Computed values

Mg2FeIr4Ge3 (P-4m2) | PBEsol+SOC | DOS near EF (about ±0.2 eV) 0.515 states/eV per atom | largest atomic spin magnetic moment 2.674 μB | maximum magnitude of the site-projected orbital moment 0.114 μB
Li2ZnSnS4 (P-42c) | MACE-MPA-0 (machine-learned potential) | bulk modulus B 39 GPa
Zr2Co2Li (Immm) | MS2 (remark: doubtful: the average over energy may be far from the value at the Fermi level itself, and can even change the other way) | DOS near EF (about ±0.2 eV) 0.771 states/eV per atom
Cu4CoAl5 (P4/mmm) | rMS-RPBEl | net spin moment 0.08 Bohr magnetons per atom
Hf2CrIr (P4/mmm) | LDA | DOS near EF (about ±0.2 eV) 0.885 states/eV per atom | Fermi velocity averaged over the Fermi surface 2.969 10⁵ m/s | electron spin polarization in an energy window around EF -26.96 % | largest atomic spin magnetic moment 0.932 μB
ordered Hf0.25Zr0.75Sb0.5P0.5 (P3m1), (10-10) plane strained biaxially by -1.5%, remaining dimensions unchanged | vdW-DF | DOS near EF (about ±0.2 eV) 0.247 states/eV per atom
C6H7NSe3 (P21/m) | r2SCAN+D3(BJ) (remark: doubtful) | hole eff. mass (directional harmonic avg.) 1.175 m₀
WCrFe (Imma) | PET-OMat-S (machine-learned potential) | volume 12.6 Å3/atom